First-principles data

Formula; Space group; Case; Functional; Remark; Surface energy [J/m²]; experiment
B2 ErZn; Pm-3m; (110) surface, 5.0 Å film; DFT-PBEsol; -; 1.09; -
Sc3RuAl3Sn2; P-62m; (10-10) surface, 6.0 Å film; DFT (r2SCAN); -; 1.21; -
Mn4CoAl5; P4/mmm; (110) surface, 5.8 Å film; DFT-PBEsol; -; 2.26; -
PdAu8; I4/mmm; (110) surface, 18.2 Å film; EAM (force field); -; 1.04; -
ZrWCoSi2 (100); I-4m2; slab thickness = 5.6 Å; SevenNet-0 (machine-learned potential); -; 2.27; -
Sr2CaGa2Ge2 (010); Immm; slab thickness = 9.2 Å; PET-OMat-S (machine-learned potential); -; 0.63; -
hcp Al; P63/mmc; (10-11) surface, 19.6 Å film; DFT-PBEsol; -; 1.00; Al (Fm-3m): mean surface energy 0.98 J/m²
AgCuAu2Sn2 (001); Immm; slab thickness = 20.3 Å; LDA (VWN); doubtful: it includes the strain energy of another functional's geometry; 0.96; -
Li4SeO5; C2/c; (001) surface, 7.8 Å film; DFT (r2SCAN); -; 0.71; -
Si2CGe; Fmm2; (100) surface, 5.2 Å film; DFT (r2SCAN); -; 1.28; -
IrBiSb (100); P21/c; slab thickness = 12.2 Å; DFT (r2SCAN); -; 0.90; -
ScZr3In3 (0001); P63/m; slab thickness = 7.3 Å; r2SCAN+rVV10; -; 1.45; -
In2Ga3AsSb4; Imm2; (100) surface, 6.6 Å film; PET-OMAD-S (machine-learned potential); -; 0.48; -
MgLaAu2Zn2 (11-20); P-3m1; slab thickness = 6.7 Å; AM05; doubtful: it includes the strain energy of another functional's geometry; 1.33; -
AuAlS2; P2/c; (010) surface, 10.6 Å film; DFT-PBEsol; -; 0.41; -
LaCrS3 (001); Pnma; slab thickness = 19.4 Å; optB88-vdW; doubtful: it includes the strain energy of another functional's geometry; 1.07; -
TiVMo2N4 (11-20); P-6m2; slab thickness = 5.6 Å; r2SCAN+SOC; -; 2.67; -
PuRu; Pm-3m; (110) surface, 9.4 Å film; DFT (r2SCAN); doubtful: it includes the strain energy of another functional's geometry; 1.22; -
BaNi2Si (11-20); P63/mmc; slab thickness = 10.0 Å; SevenNet-l3i5 (machine-learned potential); -; 0.74; -
Ba3LaS4; P2/c; (010) surface, 8.7 Å film; PET-MAD-S 1.6 (machine-learned potential); -; 0.62; -
BaLa3 (110); P4/mmm; slab thickness = 7.9 Å; vdW-DF-cx; doubtful: it includes the strain energy of another functional's geometry; 0.89; -
BaZnCl4 (001); Pbcn; slab thickness = 10.2 Å; hybrid DFT (HSE06); -; 0.15; -
Pt; I4/mmm; (110) surface, 21.3 Å film; r2SCAN+SOC; doubtful: it includes the strain energy of another functional's geometry; 1.56; Pt (phase not stated): mean surface energy 2.28 J/m² (at melting point)
Rh3PtAl4 (110); P4/mmm; slab thickness = 6.2 Å; PET-MAD-S 1.6 (machine-learned potential); -; 1.76; -
GdNiAl (10-10); P-62m; slab thickness = 11.8 Å; DFT-PBEsol; -; 1.57; -
LaCoPdP2 (110); P4/nmm; slab thickness = 4.1 Å; DFT-PBEsol; -; 1.31; -
Na2HOBr (010); P21/m; slab thickness = 7.4 Å; DFT (LDA); doubtful: it includes the strain energy of another functional's geometry; 0.43; -
ZnSe (11-20); R3m; slab thickness = 6.0 Å; DFT-PBEsol; -; 0.40; ZnSe (F-43m): surface energy 0.6 J/m² ((110) face, fracture energy, fracture experiments)
Hf2Ta2CN3 (11-20); P-3m1; slab thickness = 7.7 Å; hybrid DFT (HSE06); doubtful: it includes the strain energy of another functional's geometry; 2.88; -
V2Mo (110); I4/mmm; slab thickness = 12.8 Å; DFT-PBEsol; -; 2.83; -
ScMnGe (100); P4/nmm; slab thickness = 9.5 Å; DFT-PBEsol; -; 1.95; -
Hf4AlC2Te; P-6m2; (11-20) surface, 8.4 Å film; PET-OMat-S (machine-learned potential); -; 1.67; -